Calculated properties

Cd5SSe4 (I4/mmm, No. 139); MACE-MPA-0 (machine-learned potential) (remark: without LO-TO splitting); top zone-centre optical mode: 210 cm-1
HfAu5 (P-62m); PBEsol; lowest ω_opt(Γ) (< 0 if imaginary): 54.56 cm-1; phonon-induced electrical resistivity parallel to the basal plane at 300 K: 23.66 uOhm cm; c-axis electron-phonon resistivity at 300 K: 14.55 uOhm cm; electron-phonon mass enhancement parameter λ: 0.392; electron mean free path (EMFP) at 300 K: 7.787 nm
CN2Ta2V4 (C2, No. 5); HSE06; density of states within about 0.2 eV of the Fermi energy: 0.320 states/eV per atom
AgCuSb2 (Amm2, No. 38); r²SCAN+SOC; calculated energy gap: 0.00 eV